First-principles data

Ta3Cr (Immm)
functional: DFT-r2SCAN
reflectivity for light of wavelength 450 nm: 56 %
reflectivity for light of wavelength 550 nm: 53 %
reflectivity for light of wavelength 633 nm: 54 %
reflectivity for light of wavelength 650 nm: 55 %

ScRhAl<sub>2</sub> (Cmcm, #63)
functional: DFT-r2SCAN
free-carrier plasma energy without interband screening: 4.61 eV
minimum Drude plasma frequency over polarization directions: 4.39 eV
lowest plasmon frequency: 15.74 eV
plasmonic figure of merit −ε′/ε″ at 633 nm: 0.25
total solar absorptance of an opaque surface: 40 %
T<sub>lum</sub> (film thickness 10 nm): 31 %

C<sub>14</sub>H<sub>14</sub>N<sub>8</sub>NiO<sub>2</sub> (P2<sub>1</sub>/c, #14)
functional: r2SCAN+rVV10
shortest C–H distance: 1.08 Å
closest N–N contact distance: 1.17 Å
shortest C–O distance: 1.22 Å
shortest C–N distance: 1.34 Å
closest C–C contact distance: 1.38 Å
shortest Ni–N distance: 2.05 Å

Ca<sub>2</sub>Rh<sub>4</sub>Sn<sub>3</sub> (Cmce, #64)
functional: DFT-r2SCAN
average net Bader charge per Ca atom: 1.38 e
average net Bader charge per Rh atom: -0.91 e
average net Bader charge per Sn atom: 0.29 e

potassium pentasulfide (K<sub>2</sub>S<sub>5</sub>) (P2<sub>1</sub>2<sub>1</sub>2<sub>1</sub>, #19)
functional: r2SCAN+rVV10
elastic constant C<sub>44</sub>: 8.7 GPa
elastic constant C<sub>55</sub>: 8.7 GPa
elastic constant C<sub>66</sub>: 9.1 GPa

Ca<sub>4</sub>YS<sub>5</sub> (I4/mmm, #139)
functional: DFT-r2SCAN
plasma energy: 2.73 eV
v<sub>F</sub>,rms: 6.48 ×10⁵ m/s
bulk resistivity × electron mean free path: 45.7 ×10⁻¹⁶ Ω m²
minimum unscreened plasma frequency: 0.90 eV
ω<sub>p</sub>,max: 3.28 eV
ρ × λ (best axis): 32.1 ×10⁻¹⁶ Ω m²

Ta4Co3 (P6/mmm)
functional: DFT-r2SCAN
plasma energy: 3.47 eV
v<sub>F</sub>,rms: 2.60 ×10⁵ m/s
bulk resistivity × electron mean free path: 12.3 ×10⁻¹⁶ Ω m²
minimum unscreened plasma frequency: 3.06 eV
ω<sub>p</sub>,max: 4.16 eV
ρ × λ (best axis): 9.30 ×10⁻¹⁶ Ω m²

Mn<sub>3</sub>O<sub>4</sub>F<sub>2</sub> (C2/m, #12)
functional: r2SCAN+U shifted to the HSE06 gap
refractive index (589 nm, nearly ⊥ ab plane): 2.65
refractive index at 589 nm in a direction 7° from the a axis: 3.00
refractive index at 589 nm for light polarized along b: 3.13